First-principles data

Task: estimate the r2SCAN result for GeScBiTe4 [I-4m2] (+1% uniaxial strain along [001]).
Answer: ΔE vs. the undeformed cell 1.046 meV/atom and stress along the uniaxial loading direction (positive for tension) 1.013 GPa

Q: What does MACE-MPA-0 (machine-learned potential) give for Cu<sub>4</sub>In<sub>3</sub>Sn [Pmm2, #25] (-2.4% uniaxial deformation along [001])?
A: The ΔE vs. the undeformed cell is 2.318 meV/atom and the stress along the uniaxial loading direction (positive for tension) is -1.708 GPa.

Q: What does PET-OMat-S (machine-learned potential) give for NaPd<sub>3</sub> [I4/mmm, #139] ((001) plane strained biaxially by +2%)?
A: The ΔE vs. the undeformed cell is 3.588 meV/atom and the average in-plane normal stress (+ tensile, − compressive) is 1.765 GPa.

Task: estimate the PBE+D3 result for GeSSe [P3m1, #156] ((0001) plane strained biaxially by -0.8%).
Answer: ΔE vs. the undeformed cell 1.191 meV/atom and average in-plane normal stress (+ tensile, − compressive) -0.990 GPa

Q: What does MACE-MPA-0 (machine-learned potential) give for WMoN<sub>2</sub> [P-3m1, #164] ((10-10) plane strained biaxially by +1.6%)?
A: The ΔE vs. the undeformed cell is 12.86 meV/atom and the average in-plane normal stress (+ tensile, − compressive) is 12.63 GPa.

Task: estimate the PET-OMat-S (machine-learned potential) result for Pb<sub>2</sub>SnS<sub>2</sub>Te [Immm, #71] ((001)-plane biaxial strain: -4.5%, cell clamped out of plane).
Answer: ΔE vs. the undeformed cell 39.52 meV/atom and average in-plane normal stress (+ tensile, − compressive) -5.384 GPa

Task: estimate the PBE result for cubic diamond (carbon) ((111)-plane biaxial strain: +1%, cell clamped out of plane).
Answer: ΔE vs. the undeformed cell 3.546 meV/atom and average in-plane normal stress (+ tensile, − compressive) 12.05 GPa

Q: What does PBE give for V<sub>3</sub>Hf<sub>2</sub>Ta<sub>3</sub>C<sub>8</sub> [Pm, #6] ((100) plane strained biaxially by +3%) (remark: doubtful)?
A: The ΔE vs. the undeformed cell is 34.96 meV/atom.